Compound	Case	Functional	Remark	Result
a Si dangling bond (backed by three C) near the interface of nitrided SiO2 on the polar faces of 4H-SiC	0.7 Å into the 4H-SiC from interface 1, the Si face, (0001), of 4H-SiC against nitrided SiO2, total charge 0, reaction: Si• + H2S → Si-SH + H	r²SCAN	one path at one site in one model; the bonds that change differ from those named; not checked against measurements	energy of the initial state relative to the neutral dangling bond alone and H2S in the gas 0.63 eV
SiO2 on biaxially strained Si0.75Ge0.25(001) (in-plane lattice constant of Si)	Si dangling bond (backed by two Si and one Ge, a centre of the Pb family) near the interface, 0.9 Å into the Si0.75Ge0.25 from interface 1, total charge 0, reaction: Si• + H2S → Si-SH + H	r²SCAN+rVV10	one path at one site in one model; the released atom ends up bonded, not free; not checked against measurements	energy of the initial state relative to the neutral dangling bond alone and H2S in the gas 0.05 eV; energy of the transition state relative to the neutral dangling bond alone and H2S in the gas 0.48 eV; energy of the final state relative to the neutral dangling bond alone and H2S in the gas -0.44 eV